rev-vdW-DF2 run on adsorbed N2H4 on Ru(0001) with preadsorbed O at 9.8 atoms/nm², 1.02 nm² surface supercell finished: shortest N–Ru bond length between adsorbate and surface = 2.20 Å, N–H bond length in the adsorbate = 1.03 Å, d_N–N of the adsorbed species = 1.47 Å
rev-vdW-DF2 run on benzotriazole adsorbed on bare RuO2(110), molecular adsorbate, areal density 0.85 nm⁻² (remark: at best metastable, as a reacted form is lower in r2SCAN+rVV10) finished: shortest bond from adsorbate N to surface Ru = 2.13 Å
rev-vdW-DF2 run on tBuNH2 adsorbed on bare RuAl(110), molecular adsorbate, areal density 1.00 nm⁻² finished: shortest bond from adsorbate N to surface Ru = 2.27 Å